Simulation summary

ordered Ba₀.₅Ca₀.₅Al₂Se₂Te₂ in C222, uniaxially strained by +1.5% along [010], zero transverse strain by r²SCAN -> hole mass (harmonic mean over directions) 0.635 m_e, energy relative to the unstrained cell 0.842 meV/atom, uniaxial stress, positive in tension 0.606 GPa
PAt₃ in R-3 by rev-vdW-DF2 -> hole mass (harmonic mean over directions) 0.677 m_e, shear modulus (Hill average) 10.14 GPa, Young's modulus (Hill average) 24.35 GPa, elastic constant C11 34.38 GPa, elastic constant C12 6.41 GPa